First-principles data

DFT (r2SCAN) gives the point defect Ga_Pb in rhombohedral CsPbBr3 (space group R-3c, No. 167) (1 in 6) (remark: doubtful: the moment doesn't fit the electron count, so bands are partly filled on this k-mesh) a net spin magnetic moment per cell of 0.778 μB and a maximum local spin moment of 0.259 μB. LDA+U gives the point defect H_O (site 3 of 3) in monoclinic NaFeSe2O8 (space group C2/m, No. 12) (1 in 24) a net spin magnetic moment per cell of 14 μB and a maximum local spin moment of 4.080 μB. r²SCAN+D3(BJ) predicts that the point defect Mg_Bi (site 2 of 2) in monoclinic SrBi2O4 (space group C2/m, No. 12) (1 in 8) has a net spin magnetic moment per cell of 1 μB and a maximum local spin moment of 0.787 μB. r²SCAN+rVV10 predicts that the point defect Sn_As in monoclinic Sr3As2 (space group C2/m, No. 12) (1 in 14) has a net spin magnetic moment per cell of 1 μB and a maximum local spin moment of 0.337 μB. vdW-DF2 predicts that Bi substituting for Ir in Cs2IrF2Br4 (space group C2/m) (1 in 4) has a net spin magnetic moment per cell of 4 μB and a maximum local spin moment of 0.818 μB. DFT-PBEsol predicts that a neutral Na vacancy (16-fold site) in Na6CoSe4 (space group P63mc) (44-atom cell) has a net spin magnetic moment per cell of 13 μB and a maximum local spin moment of 2.265 μB. WC predicts that the point defect Re_Zn in zinc-blende ZnS (space group F-43m, No. 216) (6.25% Re) has a net spin magnetic moment per cell of 0.926 μB and a maximum local spin moment of 0.454 μB. LC-ωPBE predicts that the neutral point defect Rb_i in hexagonal Rb2GeF6 (space group P63mc, No. 186) (36-atom cell) (remark: doubtful) has a net spin magnetic moment per cell of 1 μB. DFT-PBEsol predicts that Gd substituting for Ti in cubic SrTiO3 (space group Pm-3m) (12.5% Gd) has a net spin magnetic moment per cell of 6 μB and a maximum local spin moment of 6.425 μB. r²SCAN+rVV10 gives the point defect Zn_Cu in sulvanite-type Cu3VSe4 (1 in 12) a net spin magnetic moment per cell of 1 μB and a maximum local spin moment of 0.715 μB. DFT-PBEsol gives the point defect N_O (4-fold site) in trigonal Zn2SiO4 (space group P-3m1, No. 164) (12.5% N) a net spin magnetic moment per cell of 1 μB and a maximum local spin moment of 0.359 μB. PBEsol+SOC gives the point defect Sb_S in tetragonal Al2SSe2 (space group I41md, No. 109) (1 in 6) a net spin magnetic moment per cell of 0.996 μB, a maximum local spin moment of 0.296 μB and a magnitude of the largest atomic orbital magnetic moment of 0.022 μB. PBEsol+D3(BJ) predicts that the point defect Sn_B in rhombohedral KBO2 (space group R-3c, No. 167) (1 in 12) has a net spin magnetic moment per cell of 1 μB and a maximum local spin moment of 0.334 μB. AM05 gives the neutral point defect Fe_Ti in trigonal Ti3FeAl3Si2 (space group P31m, No. 157) (27-atom cell) (remark: doubtful) a net spin magnetic moment per cell of 1.632 μB. DFT-PBEsol gives the point defect Ge_As in tetragonal ordered AlP0.5As0.5 (space group P-4m2, No. 115) (1 in 8) (remark: doubtful) a net spin magnetic moment per cell of 0.330 μB and a maximum local spin moment of 0.078 μB. rVV10 predicts that the neutral point defect V_Zr (site 2 of 2) in trigonal Hf3Zr2SSe9 (space group P3m1, No. 156) (45-atom cell) (remark: doubtful: the moment doesn't fit the electron count, so bands are partly filled on this k-mesh) has a net spin magnetic moment per cell of 1.752 μB and a maximum local spin moment of 0.217 μB.